Simulation summary

* RuRhPtAl3(010) slab (space group No. 38), thickness t = 8.3 Å: r²SCAN+SOC vacuum work function 4.87 eV
* CaAu2Zn5(010) slab (space group No. 71), thickness t = 11.1 Å: DFT-PBEsol surface formation energy 1.01 J m-2
* CrIr5, (10-10) film, about 12 Å thick ({11-20} on the underlying hexagonal axes), with Rh for the outermost Ir: DFT-HSE06 calculated energy gap 0.00 eV
* Ag3Zn3Al (space group No. 176): HISS density of states within about 0.4 eV of the Fermi energy 0.190 states/eV per atom
* BaCaRuAlO6 (space group No. 216): r²SCAN+D3(BJ) (remark: not the ground state) V/N 11.5 Å³/atom
* RuIr3 (space group P63/mmc), (10-10) surface, 9.4 Å film: DFT (LDA) density of states within about 0.2 eV of the Fermi energy 1.363 states/eV per atom
* Zr3Zn2O(001) slab (space group No. 213), thickness t = 5.4 Å: DFT-HSE06 vacuum work function 3.38 eV
* KTaO3 (space group Cmmm), neutral K vacancy, 30-atom cell, from the pure elements: BEEF-vdW (remark: doubtful: it includes the strain energy of another functional's geometry) formation energy 3.69 eV
* La5Cu2Bi (space group No. 140), lead-on-bismuth substitution, site fraction 1/4: DFT-HSE06 density of states within about 0.4 eV of the Fermi energy 0.896 states/eV per atom
* TaCo (space group P63/mmc), neutral Co-on-Ta antisite (16-fold site), 36-atom cell, Co-rich: r²SCAN+rVV10 (remark: doubtful: it includes the strain energy of another functional's geometry) formation energy 1.00 eV
* ScInN2 (space group No. 6), gallium-on-indium substitution (site 1 of 3), site fraction 1/6: DFT-PBEsol ΔE_sub -0.41 eV
* SrAgBi (space group No. 166): DFT-HSE06 density of states within about 0.2 eV of the Fermi energy 0.120 states/eV per atom
* WPt8 (space group No. 139): DFT-r2SCAN calculated energy gap 0.00 eV
* Ti3VTe8 (space group No. 166): vdW-DF-cx net magnetization 0.11 μB per atom
* γ′-Ni3Al (space group No. 221): DFT-PBEsol formation enthalpy -0.45 eV/atom [expt.: formation enthalpy -150.8 kJ/mol (298 K)]
* Ba2PtAuAl4 (space group No. 38): DFT-PBEsol (remark: without LO-TO splitting) maximum zone-center phonon frequency (no LO-TO splitting) 336 cm-1
* Cs2HfBr4ClI (space group No. 107): DFT-r2SCAN (remark: doubtful) average electron effective mass 1.62 mₑ
* ZrV3Mo2N6 (space group No. 156), neutral carbon interstitial, calculated in a cell of 48 atoms: r²SCAN+SOC density of states within about 0.4 eV of the Fermi energy 0.476 states/eV per atom
* Ca6S5(010) slab (space group No. 12), thickness t = 11.9 Å: SOGGA IP 3.16 eV
* CrGaSe3 (space group No. 36), 2D sheet, 1-layer: DFT-HSE06 net magnetization 0.60 μB per atom
* Fe7Ni (space group R-3m): DFT-r2SCAN a-axis length 4.037 Å, c lattice constant 19.74 Å
* W2MoTe6 (space group No. 156), neutral tellurium vacancy (site 1 of 6), calculated in a cell of 36 atoms: DD-r²SCANH+SOC calculated width of the largest electronic gap close to EF 0.254 eV, calculated energy of the lowest unoccupied state relative to the highest occupied state 0.254 eV
* ZnGa2S2TeSe (space group No. 1): DFT-PBEsol average electron effective mass 0.16 mₑ
* YZnGa2 (space group No. 123), lanthanum-on-yttrium substitution, site fraction 1/8: DFT-r2SCAN ΔE_sub 0.66 eV